DFT results

r2SCAN+U gives RhMnLaO4 in No. 14 a formation energy per atom of -2.3 eV/atom.